At the HSE06 hybrid DFT level, Rh2Pt (space group #71) shows a cell volume per atom of 14.0 A^3/atom.
At the GGA-PBEsol level, Fr2Mn2BrCl5 (space group #38) (+2.4% uniaxial strain parallel to [100]) (remark: not the ground state; without LO-TO splitting) shows a top zone-centre optical mode of 264 cm-1.
At the r2SCAN meta-GGA level, CoPt (space group #129) (constrained to the RuPt lattice) shows a softest optical mode frequency at q = 0 (negative if unstable) of 54.75 cm-1.
According to HISS, CaLaGa4 (space group #44) has a cell volume per atom of 22.2 A^3/atom.